Task: estimate the r2SCAN meta-GGA result for CaMg2 on 4H-SiC(000-1).
Answer: interfacial energy γ 1.19 J/m2

Q: What does r2SCAN+rVV10 with HSE06 band edges give for hexagonal WS2(0001) on top of TiO2(101) [P42/mnm]?
A: The valence band lineup (WS2 measured from TiO2) is 1.98 eV and the conduction band lineup (WS2 measured from TiO2) is 0.11 eV.

Q: What does r2SCAN+rVV10 give for tetragonal CuGaSe2(110) on top of cubic ZnSe(110) (remark: this method missed its lab check)?
A: The conduction band lineup (CuGaSe2 measured from ZnSe) is -0.23 eV.

Task: estimate the r2SCAN with HSE06 band edges result for a CoGa/Cd2SeTe(001) Schottky junction (remark: this method failed a lab check: a barrier's change between two contacts on one III–V crystal; this method failed a lab check: a barrier's change between two nitrides or other such compounds on Si or Ge).
Answer: Schottky barrier height for electrons -0.26 eV and Schottky barrier height for holes 1.36 eV

Task: estimate the r2SCAN meta-GGA result for P substituting for As at the In0.5Al0.5As/In0.5Ga0.5As(001) heterointerface (0.72 × 10¹⁴ atoms per square centimeter).
Answer: energy to transfer the dopant from the In0.5Ga0.5As interior to the interface -0.06 eV, energy to transfer the dopant from the In0.5Al0.5As interior to the interface 0.00 eV and band offset shift (In0.5Al0.5As − In0.5Ga0.5As) 0.00 eV

Task: estimate the r2SCAN meta-GGA result for Al3Fe/a-ZrO2 (remark: a learned potential made the glass).
Answer: work function of the separated electrode 4.119 eV and unrelaxed W_sep 2.097 J/m2

Task: estimate the HSE06 with spin–orbit coupling result for the AlAs1−xPx (x = 0.3125)/GaAs1−xPx (x = 0.25) interface, pseudomorphic on GaAs(001).
Answer: conduction band lineup (GaAs0.75P0.25 measured from AlAs0.6875P0.3125) 0.196 eV, valence band lineup (AlAs0.6875P0.3125 measured from GaAs0.75P0.25) -0.619 eV, calculated band gap of AlAs0.6875P0.3125 1.930 eV and calculated band gap of GaAs0.75P0.25 1.506 eV

Q: What does r2SCAN meta-GGA give for a MoB/diamond(110) Schottky junction?
A: The interfacial energy γ is 4.04 J/m2.

Q: What does r2SCAN+rVV10 with HSE06 band edges give for tetragonal CuAlSe2(101) covered by hexagonal Zr(0001) (remark: this method failed a lab check: a barrier's change between two metals on one substrate)?
A: The Schottky barrier height for electrons is 0.62 eV and the Schottky barrier height for holes is 1.69 eV.

Task: estimate the r2SCAN+rVV10 with HSE06 band edges result for Pnma SrCaSi(001) on R3m MoS2(0001).
Answer: valence band lineup (SrCaSi measured from MoS2) 0.82 eV and conduction band lineup (SrCaSi measured from MoS2) 0.25 eV

Task: estimate the r2SCAN meta-GGA result for Tl on Ge(111).
Answer: interfacial energy γ 0.56 J/m2

Q: What does r2SCAN+rVV10 give for hexagonal Zr(10-11)/monoclinic Y2SiO5(11-1) (remark: this method failed a lab check: work of separation)?
A: The work of separation W_sep is 1.64 J/m2.

Q: What does HSE06 with spin–orbit coupling give for the AlxGa1−xN (x = 0.1875)/In0.0625Al0.3125Ga0.625N interface, pseudomorphic on GaN(0001)?
A: The conduction band lineup (In0.0625Al0.3125Ga0.625N measured from Al0.1875Ga0.8125N) is -0.023 eV, the calculated band gap of Al0.1875Ga0.8125N is 3.572 eV and the calculated band gap of In0.0625Al0.3125Ga0.625N is 3.471 eV.

Task: estimate the r2SCAN meta-GGA result for an YRh/CdTe(001) Schottky junction.
Answer: interfacial energy γ -0.31 J/m2

Q: What does r2SCAN+rVV10 give for I41/amd Sn(100) on P6/mmm YGa2(10-11)?
A: The work of separation W_sep is 1.38 J/m2, the shortest nearest-neighbour distance across the interface is 2.73 Å and the Φ(Sn) − Φ(YGa2) is -0.12 eV.

Task: estimate the r2SCAN+rVV10 result for cubic TiC(100)/B2 NdHg(100).
Answer: work of separation W_sep 2.21 J/m2, shortest nearest-neighbour distance across the interface 2.52 Å and Φ(TiC) − Φ(NdHg) 1.40 eV